Simulation summary

Calculations on an unsupported (111) nanosheet comprising 5 cationic layers of m-Hf<sub>0.5</sub>Zr<sub>0.5</sub>O<sub>2</sub> (P21/c) (layer-by-layer Hf/Zr alternation, 4 O-to-NH substitution(s) per surface in a 49 Å² cell) with r2SCAN+rVV10 (remark: not checked against measurements; sensitive to the arrangement of H) yield a mean bond length of oxygen with 2 cation neighbours on the face of higher vacuum level E<sub>vac</sub> of 2.00 Å, a Bader charge averaged over O atoms bound to 2 cations on the face of higher vacuum level of -1.29 e, a mean bond length of oxygen with 3 cation neighbours on the face of higher vacuum level E<sub>vac</sub> of 2.13 Å, a Bader charge averaged over O atoms bound to 3 cations on the face of higher vacuum level of -1.32 e, a mean bond length of oxygen with 4 cation neighbours on the face of higher vacuum level E<sub>vac</sub> of 2.22 Å and a Bader charge averaged over O atoms bound to 4 cations on the face of higher vacuum level of -1.34 e.
Calculations on a free-standing (010) slab of polar orthorhombic (Pca21) HfO<sub>2</sub> with 6 cation layers (without surface passivation, polar axis along [001]) with r2SCAN+rVV10 (remark: not checked against measurements) yield a mean d(M–O_2c) at the surface of 1.98 Å, an average q<sub>Bader</sub> of surface O bound to 2 cations of -1.23 e, a mean d(M–O_4c) at the surface of 2.21 Å and an average q<sub>Bader</sub> of surface O bound to 4 cations of -1.36 e.
With r2SCAN+rVV10, we obtain for a free-standing (100) film of 3 cation layers cut from monoclinic (P21/c) ZrO2 (bare) (remark: not checked against measurements) a ⟨d<sub>M</sub>–O⟩ for μ_2-O at the lower-E<sub>vac</sub> surface of 1.99 Å, an average Bader charge of O bonded to 2 cations at the surface with the lower vacuum level of -1.27 e, a ⟨d<sub>M</sub>–O⟩ for μ_3-O at the lower-E<sub>vac</sub> surface of 2.17 Å and an average Bader charge of O bonded to 3 cations at the surface with the lower vacuum level of -1.36 e.